Computed values

derived from G0W0 with the Bethe-Salpeter equation (from r2SCAN) run on Cs2SrCaH6 [Fm-3m] finished: computed absolute difference between the optical band gap and 5.2 eV = 0.19 eV
derived from G0W0 with the Bethe-Salpeter equation (from r2SCAN) run on cubic KTaO3 finished: computed absolute difference between the optical band gap and 5.2 eV = 1.56 eV
derived from G0W0 with the Bethe-Salpeter equation (from r2SCAN) run on Ba2AlTaO6 [Fm-3m] finished: computed absolute difference between the optical band gap and 5.2 eV = 0.35 eV
derived from G0W0 with the Bethe-Salpeter equation (from r2SCAN) run on Ba2CaWO6 [I4/m] finished: computed absolute difference between the optical band gap and 5.2 eV = 1.41 eV
derived from G0W0 with the Bethe-Salpeter equation (from r2SCAN) run on RbCaH3 [Pm-3m] finished: computed absolute difference between the optical band gap and 5.2 eV = 0.19 eV